Simulation summary

## MgGeN2 (11-20) surface (No. 160), 9.6 Å thin film
PBEsol results
E_vac − E_CBM: 4.15 eV

## SnGe2SeTe2 (11-20) surface (No. 156), 4.2 Å thin film
PBE results
E_vac − E_CBM: 3.94 eV

## CuPt-ordered InP0.5As0.5 (11-20) surface, 4.2 Å thin film
PBE+D4 results
E_vac − E_CBM: 3.56 eV

## BiSbTe3 (No. 160), 2D sheet, 1 layer thick
HSE06@PBE results
remark: doubtful
E_vac − E_CBM: 4.05 eV

## ScGa3C3 (P-6m2), (11-20) surface, 6.9 Å film
LDA results
E_vac − E_CBM: 3.66 eV

## Ge (001) surface (No. 96), slab thickness 7.0 Å, H-passivated
PBE results
E_vac − E_CBM: 3.64 eV

## MgPbSSe (11-20) surface (No. 160), 8.1 Å thin film
LDA results
E_vac − E_CBM: 3.64 eV

## ScHO2 (No. 36), 2D sheet, number of layers: 3
optB88-vdW results
E_vac − E_CBM: 1.12 eV

## SnS (010) surface (No. 62), 6.0 Å thin film
r²SCAN results
E_vac − E_CBM: 4.24 eV
experiment: SnS (Pnma): electron affinity 3.65 eV (single crystal, 300 K, XPS and IPES)

## In2AlPSb2 (010) surface (No. 44), 11.0 Å thin film
HSE06 results
remark: doubtful: the step to a band edge, which was taken from another method's bands, may not hold here
E_vac − E_CBM: 4.00 eV

## GaAl3N4 (Cm), (010) surface, 6.3 Å film
PBE results
E_vac − E_CBM: 3.22 eV

## MgCdSSe (P3m1), (11-20) surface, 12.5 Å film
r²SCAN results
E_vac − E_CBM: 3.85 eV